Calculated properties

| Formula | Symmetry | System | Theory | Remark | Result |
|---|---|---|---|---|---|
| rutile TiO₂ with 2 Ti replaced by Al and 1 oxygen vacancy in a supercell of 8 formula units | - | film orientation: (110), in-plane lattice: clamped to MoO₂, space group: P1, configuration: lowest in energy found | r2SCAN+rVV10 | not checked against measurements | mean distance between aluminum and its coordinating neighbours 1.813 Å; min. Al bond length 1.745 Å; ECoN(Al) 4.6; maximum Al displacement from the ideal position 0.47 Å; mean distance between titanium and its coordinating neighbours 1.907 Å; min. Ti bond length 1.730 Å |
| a-InGaZnO (In:Ga:Zn = 2:1:2) | - | In atom (bonded to 6 O at 2.12 to 2.24 Å), pristine structure from quench run 3 | HSE06 on r2SCAN geometries | such values missed their lab check, which had only other elements; a learned potential made the glass | ¹¹⁵In nuclear quadrupole coupling constant (C_Q) -188 MHz |
| gas-phase reaction ZrF4(SMe2) → ZrF4 + Me2S | - | - | a collision-limit estimate on ωB97M(2)//PBE0-D3(BJ) | not checked against measurements | log10 k∞ (s⁻¹), upper bound, 200 °C 9.6; log10 k∞ (s⁻¹), upper bound, 300 °C 11.0; log10 k∞ (s⁻¹), upper bound, 400 °C 11.9 |
| low-density a-InGaZnO₄ model with ρ = 5.53 g·cm⁻³ | - | O atom (bonded to 2 In and 1 Zn; 3.35 Å from the defect) at interstitial H (charge -1; as H on metal; nearest metals In at 1.9 Å, In at 2.0 Å, In at 3.6 Å, In at 3.7 Å and In at 3.7 Å) | r2SCAN | not checked against measurements; a learned potential made the glass; usually not the lowest form at this charge; without the cell's charged background, about 0.2 eV higher per unit of positive charge; with the core hole its sign may differ | initial-state O 1s core-level binding energy shift relative to the O average in the defect-free film -0.20 eV; O 1s binding energy shift without final-state effects, relative to the same atom in the absence of the defect -0.03 eV |
| *Al(Me-amd)I → *AlI + *Me-amd on CoAl(110) (Al/Co termination) | - | Me-amd: N,N'-dimethylacetamidinate | r2SCAN+rVV10//rev-vdW-DF2 | the same calculation in rev-vdW-DF2 missed its lab check; a bond is so stretched that an adsorbate may be little more than its pieces; the barrier may be far too high, as the path may not begin at the reactant's lowest pose; the slab's lower magnetic state isn't used | reaction barrier measured from the adsorbed reactant 1.02 eV |
| freestanding Hf₀.₅Zr₀.₅O₂ membrane with (111) faces and 8 cation layers, derived from the polar oIII polymorph (Pca2_1) | - | c-axis polarization, alternating hafnium and zirconium planes, uptake of 4 H₂O per face, negative face gaining 1 H⁺ from the positive face, both per 45 Å² cell | r2SCAN+rVV10 | not checked against measurements; some molecules are loosely bound and turn easily; sensitive to the arrangement of H | difference in vacuum energy level, positively poled face minus negatively poled face 1.26 eV; IE shift vs. bare film (from bulk Ev, avg. of both faces) -1.57 eV |
| elementary step Al(acac)(N(CH₃)₂)2* → Al(N(CH₃)₂)2* + acac* over IrAl(110) with mixed Al/Ir termination | - | acac: acetylacetonate | RPBE//rev-vdW-DF2 | this method puts whole depositions too far uphill | surface reaction energy ΔE, each adsorbate in its own cell -0.09 eV |
| cleavage of the IrCl₃–NH₂ bond in gas-phase IrCl₃(NH₂) | - | - | r2SCAN-D4//ωB97X-D3(BJ) | not checked against measurements | bond dissociation energy at 0 K 2.68 eV |
| beta-Si3N4 | P63/m | Os on Si's site, net spin 1 μB at charge +1 and 0 μB at charge 0 | HISS + one-dimensional multiphonon theory with HSE06 coupling | from an extrapolated curve; such values missed their lab check badly, and real capture can be far faster | direct multiphonon-emission cross section for valence-band hole capture at 300 K, q = 0 1e-21 cm² |
| the intermediate in the aqueous cleavage of the Si-H bond of SiH(SiH3)2-H (a cluster model of silicon) by F⁻ | - | 1 further explicit water, etchant at 1 mol/L, associative path; at this point: adduct | ωB97M-V/SMD//B3LYP-D4 | - | Si-H Wiberg bond order (bond to the leaving group) 0.91; intrinsic atomic orbital partial charge on the central silicon atom 0.41 e; IAO partial charge of the leaving hydrogen atom -0.16 e; Wiberg bond index of the newly formed Si–F bond 0.26 |
| gaseous YH(NHMe)2 | - | name: hydridobis(methylamido)yttrium | binary-encounter-Bethe (BEB) theory on Hartree-Fock orbitals with an ωB97M-V threshold | not checked against measurements; Hartree-Fock's electronic state may differ from DFT's | peak electron-impact total ionization cross section (TICS) 15.8 Å²; energy of the electron-impact ionisation cross-section maximum 72 eV |
| RuSb | Pnma, no. 62 | relaxed using the r2SCAN functional, b the shortest axis and c the longest | r2SCAN with spin–orbit coupling | - | ballistic conductance per unit area across the (001) plane 0.523 ×10¹⁵ S/m²; ballistic conductance per unit area across the (100) plane 0.520 ×10¹⁵ S/m²; ballistic conductance per unit area across the (010) plane 0.678 ×10¹⁵ S/m²; ballistic conductance per unit area across the (110) plane 0.664 ×10¹⁵ S/m²; ballistic conductance per unit area across the (101) plane 0.499 ×10¹⁵ S/m²; ballistic conductance per unit area across the (011) plane 0.680 ×10¹⁵ S/m² |
| reaction Al(CH3CH(CH2)CH3)2I* → Al(CH3CH(CH2)CH3)I* + CH3CH(CH2)CH3* on Al-terminated θ-CuAl2(001) | - | - | harmonic transition-state theory on optB88-vdW//rev-vdW-DF2 | the same calculation in rev-vdW-DF2 missed its lab check on barriers; an earlier saddle may be higher; no saddle was found on the path | log10(k1/s⁻¹), forward step, T = 200 °C 10.4; log10(k1/s⁻¹), forward step, T = 300 °C 11.0; log10(k1/s⁻¹), forward step, T = 400 °C 11.4; 300 °C reverse rate constant per site at unit coverages, log10(k/s⁻¹) 9.4; log10 of the reaction probability per gas-surface collision at 300 °C 0.0 |
| fcc Cu(111)/hcp Ru(0001)/fcc Cu(111) junction with 2 atomic layers of Ru | - | films in order from the bottom, supercell of 13/12/13 surface cells, strained ≤ 1.8% to match, close-packed rows of each film at 16° then 16° to those of the film below, no misorientation between the two leads | LAK + Landauer transport | the same calculation in r2SCAN missed its lab check on sharp joins of pure metals; an idealized interface | RA product 0.463 fΩ m²; average electron reflection coefficient 34.0 %; specific Landauer conductance (per unit area) 0.7347 ×10¹⁵ S/m² |
| the gas-phase reaction Rh(iPr-amd)(chd) + NH3 → Rh(NH2)(chd) + HiPr-amd | - | chd: 1,3-cyclohexadiene, iPr-amd: N,N'-diisopropylacetamidinato | ωB97M-V//PBE0-D3(BJ) | not checked against measurements | enthalpy of reaction at 298 K 115.7 kJ/mol; Gibbs free energy change of the reaction at 298 K and 1 bar 101 kJ/mol; Gibbs free energy change of the reaction at 500 K and 1 bar 89 kJ/mol; Gibbs free energy change of the reaction at 700 K and 1 bar 77 kJ/mol |
| clean Si(001)-(2×1) under −3.0% biaxial strain | - | reaction Te (adatom) + Si (top layer) → Te (top layer) + Si (adatom) (an adatom's exchange into the top layer), 2.22 nm² surface cell | HSE06-D3(BJ)//r2SCAN+rVV10 | not checked against measurements | reaction energy ΔE 0.99 eV; reaction energy to the product, at the best site found 0.29 eV |
| zincblende Al₀.₆₇Sc₀.₃₃N with 12.5% Si and 4.17% charge-compensating vacancies on the cation sublattice | - | cell and ions relaxed to zero stress, single Al₂₄Sc₁₆Si₆N₄₈ SQS cell | r2SCAN+rVV10 | not checked against measurements | energy referenced to the wurtzite polymorph 99.9 meV per formula unit |
| H₂O adsorbed on F-bearing α-quartz SiO₂(0001) (9.7 F per nm²) | - | adsorbed without dissociation, 0.70/nm² | ωB97M-V//r2SCAN+rVV10 | not checked against measurements | E_slab+ads − E_slab − E_ads,free -0.33 eV |
| a-HfO₂/a-InGaZnO₄ stack | - | O atom (bonded to 3 In at 2.07 to 2.18 Å; 2.2 Å from the defect's centre; 4.3 Å into the amorphous InGaZnO4 from the interface) at an O vacancy (charge +2; 5.2 Å into the amorphous InGaZnO4 from the interface) in a stack | PBEsol ΔSCF on HSE06 geometries | atoms' shifts narrowly missed their lab check; one small model of the interface; includes a wider rearrangement of the stack; atoms move off their sites | core-level shift (CLS) of O 1s from its mean binding energy inside the pristine (defect-free) amorphous InGaZnO₄ -0.26 eV; initial-state component of the O 1s binding-energy shift, referenced to the average peak position inside the pristine a-InGaZnO₄ 0.09 eV; total minus initial-state O 1s BE shift, both measured from the mean line inside the amorphous InGaZnO₄ with the defect absent -0.35 eV |
| a-InGaZnO (In:Ga:Zn = 1:4:1) | - | Ga atom (with a share of the trapped electrons; neighbours O at 1.94, 2.01, 2.06 and 2.10 Å; nearest metal Ga at 2.44 Å; 1.48 Å from the defect) at an O vacancy holding one H (charge -1; as H on metal; the missing O was bonded to 3 Ga; nearest metals Ga at 1.5 Å, Ga at 1.6 Å, Ga at 2.1 Å, Ga at 2.7 Å and Ga at 3.4 Å) | HSE06 ΔSCF on r2SCAN geometries | not checked against measurements; a learned potential made the glass; metals trap two of the electrons, and in HSE06 such forms are almost never as stable as charge +1; without the cell's charged background, about 0.2 eV higher per unit of positive charge | Ga 2p BE shift vs. mean Ga BE of the defect-free film -0.71 eV |
| conversion of adsorbed Ti(NH)F₃ to adsorbed Ti(HF)NF₂ on the N/Ti-terminated TiN(100) surface | - | - | RPBE//rev-vdW-DF2 | - | reaction barrier measured from the adsorbed reactant 2.16 eV |
| the gas-phase dissociative ionization e⁻ + SF4Br → SF3Br + F⁺ + 2 e⁻ | - | - | ωB97M-V//ωB97X-D3(BJ) | not checked against measurements; a species has a lower, rearranged form; the neutral has a lower form | thermochemical onset at 0 K 18.87 eV |
| surface reaction CHCHC(a) → CHCC(a) + H(a) on the N termination of ε-TaN(10-11) | - | - | RPBE//rev-vdW-DF2 | not checked against measurements | surface reaction energy ΔE, each adsorbate in its own cell -0.35 eV |
| bare GaN(10-10) surface | - | C atom (in C5H7O2; bonded to H and 2 C) of reacted acetylacetone (enol) (split into C5H7O2 (on Ga) and H (on N)), surface coverage 1.01 nm⁻² | r2SCAN on r2SCAN+rVV10 geometries | other products may be lower | Bader effective charge of carbon in the ground state 0.07 e; final-state partial charge on C from Bader analysis, including the charge of the core hole -1.24 e; Bader electron gain ΔN of the adsorbate in response to core ionization (overestimates the transferred charge) 0.19 |
| (2×1) Si(100) with H on every dimer atom, one each | - | etch step (*Si)2(*SiH)SiF + H2O(g) → (*Si)(*SiH)SiF(OH) + *SiH (H2O breaking the Si-Si back bond), 1.18 nm² surface cell | transition-state theory on r2SCAN+rVV10 | this method missed its lab check on barriers | log10 of the pseudo-first-order rate constant in s⁻¹ per free site, from the gas at 1 Torr and 25 °C -14.5; log10 of the pseudo-first-order rate constant in s⁻¹ per free site, from the gas at 1 Torr and 250 °C -7.3; log10 of the pseudo-first-order rate constant in s⁻¹ per free site, from the gas at 1 Torr and 600 °C -3.3; log10 of the unimolecular rate constant in s⁻¹ at 25 °C, adsorbed state to transition state -10.1; log10 of the unimolecular rate constant in s⁻¹ at 250 °C, adsorbed state to transition state -0.9; log10 of the unimolecular rate constant in s⁻¹ at 600 °C, adsorbed state to transition state 4.0 |
| gaseous BN | - | name: boron mononitride | r2SCAN-D4//ωB97X-D3(BJ) | not checked against measurements | IE_v 11.61 eV; electron affinity (vertical) 2.91 eV; VDE (anion) 3.03 eV |
| gas-phase reaction TeF → Te + F | - | - | a collision-limit estimate on PBE0-D3(BJ) | not checked against measurements; spin-orbit coupling is treated only roughly | log10 k∞ (s⁻¹), upper bound, 200 °C -22.2; log10 k∞ (s⁻¹), upper bound, 300 °C -15.7; log10 k∞ (s⁻¹), upper bound, 400 °C -11.1 |
| amorphous In-Ga oxide (In:Ga = 1:2) | - | O atom (bonded to 3 Ga; 3.38 Å from the defect) at an O vacancy holding one H (charge +1; as H on metal; the missing O was bonded to 1 In and 3 Ga; nearest metals Ga at 2.1 Å, Ga at 2.1 Å, In at 2.2 Å, Ga at 2.4 Å and Ga at 3.2 Å) | r2SCAN | not checked against measurements; a learned potential made the glass; without the cell's charged background, about 0.2 eV higher per unit of positive charge; with the core hole its sign may differ | initial-state O 1s core-level binding energy shift relative to the O average in the defect-free film 0.45 eV; O 1s binding energy shift without final-state effects, relative to the same atom in the absence of the defect -0.17 eV |
| bare Rh(111) | - | C atom (bonded to 3 H and C) of intact adsorbed acetic acid, coverage 1.01 per nm² | PBEsol ΔSCF on r2SCAN+rVV10 geometries | not checked against measurements; the hole is probably overscreened in this small cell; a charge-transfer final state, so the main line may lie higher | C 1s core-level shift (CLS) referenced to C with 3 H and one C as neighbors in the free AcOH molecule, with the surface's pre-adsorption work function added -0.56 eV |
| a-InGaZnO (In:Ga:Zn = 1:3:2) | - | Ga atom (bonded to 4 O at 1.80 to 1.84 Å), pristine structure from quench run 1 | LAK on r2SCAN geometries | such values missed their lab check; a learned potential made the glass | gallium-71 quadrupolar coupling C_Q 8.6 MHz |
| α-Al₂O₃ | R-3c, no. 167 | C–C complex (C_Al–C_Al), charge +2, Ci symmetry, local vibrational mode: the highest of 6, shared by the defect's C and C | HSE06 at r2SCAN's lattice | its lab check passed, but had no case like this | harmonic vibrational frequency 1534 1/cm |
| single In interstitial in low-density amorphous SiO₂ | - | total cell charge 0, mean over cells of the lowest-energy site | r2SCAN | not checked against measurements; the glass is a bond-switching model | solution energy with bulk indium as the reference state 2.10 eV; dissolution energy with respect to a free In atom -0.30 eV |